Computed values

Compound  Space group  System  Method  Remark  Result
monoclinic TiSnPtTe<sub>6</sub>  Cm, monoclinic  -  r2SCAN+rVV10  -  shortest Sn–X distance (X in the first shell) 2.892 Å; maximum distance from Sn to its first-shell neighbors 2.960 Å
CsLaSTe  R3m  -3.6% biaxial strain in the (0001) plane, other dimensions held  hybrid DFT (HSE06)  -  calculated bandgap 1.99 eV
orthorhombic Zr<sub>3</sub>Pd<sub>3</sub>Al<sub>2</sub>Ga  Amm2, orthorhombic  Amm2 ordering, 50% unlike pairs  DFT (LDA)  -  density of states N(E) averaged over approximately E<sub>F</sub> ± 0.4 eV 0.532 states/eV per atom
tetragonal Sr<sub>4</sub>CaCu  P4/mmm, tetragonal  -  DFT (r2SCAN)  doubtful  density of states N(E) averaged over approximately E<sub>F</sub> ± 0.2 eV 1.074 states/eV per atom
tetragonal V<sub>2</sub>Cu<sub>5</sub>Pd  P-4m2, tetragonal  -  DFT-PBEsol  -  density of states N(E) averaged over approximately E<sub>F</sub> ± 0.2 eV 1.061 states/eV per atom
In2Si4O11  P-1  -  vdW-DF2  doubtful: it includes the strain energy of another functional's geometry  formation enthalpy -2.25 eV atom⁻¹
Ba2Ag4InSi3  P-4m2  -  DFT-PBEsol  -  incompressibility 70 GPa
orthorhombic FeCo<sub>2</sub>Ir<sub>2</sub>ZnGa<sub>2</sub>  Imma, orthorhombic  -  PBEsol+DMFT  -  maximum long-time d-shell magnetic moment in the paramagnetic phase 2.707 μB; maximum instantaneous local moment of a d shell 2.888 μB
orthorhombic BaGa<sub>4</sub>O<sub>7</sub>  Pmn2<sub>1</sub>, orthorhombic  -  DFT-PBEsol  -  calculated lowest direct band-gap energy E<sub>dir</sub> 2.776 eV
Ga7N2P5  I-4m2  -  DFT (r2SCAN)  -  electron effective mass 0.13 m₀
orthorhombic HfZrMoTiO<sub>8</sub>  P222, orthorhombic  ε_[010] = -0.8%, uniaxial  sX-LDA  -  calculated bandgap 2.13 eV
hexagonal Sr<sub>6</sub>Ca<sub>6</sub>SnSi<sub>5</sub>  P-6, hexagonal  (0001) biaxial strain, ε = +1.5%  PBE0  -  calculated lowest direct band-gap energy E<sub>dir</sub> 0.966 eV